Compound	Space group	Case	Method	Remark	Result
RhAl3S6	R-3	-	DFT-PBEsol	-	electron effective mass 0.64 electron masses
Sc₃SbBi₂	P3̄m1	-	MACE-MPA-0 (machine-learned potential)	-	lowest optical phonon at the zone centre (negative if imaginary) 69.82 cm⁻¹
Zn₄SeS₂Te	Cm	-	Stillinger-Weber (force field)	-	bulk modulus 86 GPa
Mo2Ru2CN	Imm2	-	DFT-PBEsol	-	density of states within about 0.2 eV of the Fermi level 0.663 states/eV per atom; Drude plasma energy (mean over directions) 3.719 eV; resistivity times mean free path, ρλ (mean over directions) 11.54 10⁻¹⁶ Ω m²
B2 CoAl	Pm-3m	+3.6% shear strain between [110] and [001]	DFT (r2SCAN)	without LO-TO splitting	highest zone-center phonon 375 cm⁻¹
NaAg2TlCl6	R3	-	DFT (r2SCAN)	doubtful	hole mass (harmonic mean over directions) 2.052 m_e
CaS3	Aea2	-	SOGGA	without LO-TO splitting	highest zone-center phonon 485 cm⁻¹
BaZnCuSi	R3m	-	PET-MAD-S 1.6 (machine-learned potential)	-	bulk modulus 59 GPa
SrCrF6	P312	-	PBEsol+U	-	electron effective mass 4.84 electron masses
GeTi₃C₃Sn	Amm2	-	HISS	-	calculated band gap 0.00 eV
TiTaWAl	Pmmm	-	DFT-PBEsol	-	lowest optical phonon at the zone centre (negative if imaginary) 108.7 cm⁻¹
MgCN₂ (magnesium cyanamide)	R3̄m	-1% (112̄0) biaxial strain	mBEEF	-	volume 10.8 Å³ per atom